With PBEsol, we obtain for CrPt6Pb [P4/mmm] a formation energy of -0.13 eV/atom.
Calculations on Cd5Zn2Se2Te5 [R3m] with LDA (remark: doubtful: it includes the strain energy of another functional's geometry) yield a formation energy of -0.31 eV/atom.
Calculations on RhSi2 [Fm-3m] with RPA@r2SCAN yield a formation energy of -0.40 eV/atom.
Calculations on MnSTe [F-43m] with HSE06 yield a formation energy of 0.15 eV/atom.
With LDA, we obtain for Pd3Se4 [Fd-3m] (remark: doubtful: it includes the strain energy of another functional's geometry) a formation energy of -0.29 eV/atom.
Calculations on RbCsAg2Te2 [P-3m1] with PET-MAD-S 1.6 (machine-learned potential) yield a formation energy of -0.80 eV/atom.
With r2SCAN, we obtain for Ag3TeS3F [R3m] a formation energy of -0.38 eV/atom.
With SCAN+rVV10, we obtain for SnMo2Se2Te4 [P3m1] (remark: doubtful: it includes the strain energy of another functional's geometry) a formation energy of -0.14 eV/atom.
With r2SCAN+D3(BJ), we obtain for IrBr2I2 [Cmmm] a formation energy of -0.46 eV/atom.
With r2SCAN+D3(BJ)-ATM, we obtain for Ru7Ge3Si [P-6m2] a formation energy of -0.03 eV/atom.
With MACE-MPA-0 (machine-learned potential), we obtain for double perovskite LiLa2RuO6 a formation energy of -2.60 eV/atom.
Calculations on Pb2MnWO6 [C2/m] with WC (remark: doubtful: it includes the strain energy of another functional's geometry) yield a formation energy of -1.75 eV/atom.
Calculations on BeCu3S4 [P-43m] with SevenNet-0 (machine-learned potential) yield a formation energy of -0.40 eV/atom.
Calculations on InGaAlP3 [I4mm] with r2SCAN yield a formation energy of -0.17 eV/atom.
With PBEsol, we obtain for Ti3Cr2C2N3 [I4mm] a formation energy of -1.04 eV/atom.
Calculations on Co2Ga2S5 [P63/mmc] with PET-OMat-S (machine-learned potential) (remark: doubtful: it includes the strain energy of another functional's geometry) yield a formation energy of -0.48 eV/atom.
Calculations on Pb3Se2Te [P2/m] with PBEsol yield a formation energy of -0.47 eV/atom.
With PET-OMat-S (machine-learned potential), we obtain for Sc5Sb4S [I4/mmm] a formation energy of -1.07 eV/atom.
Calculations on Sc3RhPd2Ga3 [P-62m] with PBEsol yield a formation energy of -0.88 eV/atom.
Calculations on cubic perovskite caesium magnesium fluoride (Pm-3m starting model) with r2SCAN+D3(BJ)-ATM yield a formation energy of -3.49 eV/atom.
With HSE06, we obtain for Ge3SnSeTe3 [R3m] (remark: doubtful: it includes the strain energy of another functional's geometry) a formation energy of -0.14 eV/atom.
Calculations on Mn4ZnGaN2 [P-6m2] with r2SCAN yield a formation energy of -0.31 eV/atom.
With LDA, we obtain for ZnLuAlS4 [I-4] a formation energy of -1.30 eV/atom.
With HSE06, we obtain for KPN2 [Fd-3m] (remark: doubtful: two programs disagree under PBEsol) a formation energy of -0.62 eV/atom.